Within DFT-HSE06, the (101̄1) face of Ca₄Ag₂Ga [R3̄m, rhombohedral] (4.4 Å slab) is found to have a calculated bandgap energy of 0.0 eV.